Calculated properties

With r²SCAN on HSE06 geometries, we obtain for an Au-for-Si substitution (Au_Si) in zinc blende SiC (3C polytype, charge -1, spin 1, about C3v symmetry, nucleus: Au with 4 C at 2.11 to 2.14 Å, part of the defect and with the most spin) (remark: transition-metal guests' couplings missed their lab check; the ground state is unsure; the orbital term is left out, and may be large) an isotropic hyperfine parameter a for ¹⁹⁷Au of -60.4 MHz and a ¹⁹⁷Au hyperfine anisotropy parameter (A∥ − a_iso)/2 of -10.2 MHz.

Calculations on one Fe atom on free-standing monolayer 1H-WSe2 with O in place of one Se of the upper face with rev-vdW-DF2 on r²SCAN+rVV10 geometries (remark: the same calculation in r2SCAN+rVV10 missed its lab check) yield a binding energy at the most stable site, relative to the free atom (positive = bound) of 1.47 eV, an ETS (through-sheet penetration, free atom = 0) of -0.49 eV, a ΔE at the most stable site, relative to an adatom on the defect-free sheet of 0.06 eV and an energy of the penetration transition state referenced to the adatom on the pristine sheet of 1.04 eV.

Calculations on a free-standing 0.63 nm thick (10-11) film of Re [P63/mmc] (6 atomic layers, both faces Re-terminated and cut 0.35 Å above the next layer, 300 K, current along [11-2-3]) with PBEsol + non-self-consistent spin-orbit coupling on rescaled r²SCAN geometries (remark: not checked against measurements) yield a ballistic Landauer conductance per unit width at μ − EF = -0.2 eV of 6.42 G₀/nm, a ballistic Landauer conductance per unit width at μ − EF = -0.1 eV of 5.89 G₀/nm, a ballistic Landauer conductance per unit width at μ − EF = +0.1 eV of 6.20 G₀/nm and a ballistic Landauer conductance per unit width at μ − EF = +0.2 eV of 7.55 G₀/nm.

With HSE06 on r²SCAN+rVV10 geometries, we obtain for polar orthorhombic (Pca21) ZrO2 with Sc on 9.38% of the cation sites and V on 9.38% of the cation sites (stress-free, one quasi-random Zr26Sc3V3O64 cell, uniform polarization reversal through the tetragonal structure) (remark: not checked against measurements) a transition-state energy for polarization switching, relative to the initial polar state of 25.1 meV per formula unit.